Calculated properties

* acetic acid adsorbed on bare Si(111), with adatoms and rest atoms (2×2), coverage 0.65 per nm², reacted: 1 of its O on 1 Si, 1 of its C on 1 Si, inserted into a surface bond, and in the surface 1 Si-Si bond opened: r²SCAN+rVV10 (remark: this method missed its lab check; other products may be lower) reactive adsorption energy E_ads vs. gas-phase adsorbate (more negative = stronger binding) -1.46 eV